r²SCAN run on AlGaP2 (space group Cm), lattice fixed to that of GaAlAs2 finished: εs = 11.5
GGA-PBEsol run on CaMg2O4Zn (space group Pmm2) (remark: doubtful: two programs disagree under PBEsol) finished: εs = 36.8
GGA-PBEsol run on MgS3Sr2 (space group P-3m1) finished: εs = 13.3
r²SCAN run on Sr4ZrPb3O12 (space group P-1), -0.8% biaxial strain in the (010) plane finished: εs = 21.4
r2SCAN+D3(BJ) run on BeCd4Te5 (space group I-4), pressurized to 2 GPa finished: εs = 9.9
r²SCAN run on Mg3S3SeZn (space group R3m), +1.5% biaxial strain in (11-20), no Poisson relaxation finished: εs = 7.4
r²SCAN run on BiCsF6K2 (space group R3), pressurized to 1.5 GPa finished: εs = 6.1
r²SCAN run on LuMgNO (space group Pmma) finished: εs = 49.5
GGA-PBEsol run on BrCa2H3 (space group P-3m1) (remark: doubtful: it relaxed to a cell whose proportions differ from the given one's by over 8%) finished: εs = 13.7
GGA-PBEsol run on ilmenite-type ZnSnO3 (space group R-3), -3% biaxial strain in the (0001) plane finished: εs = 13.3
GGA-PBEsol run on zinc-blende BeS finished: εs = 7.3
r²SCAN run on Ba2MgH6 (space group P-3m1) finished: εs = 13.7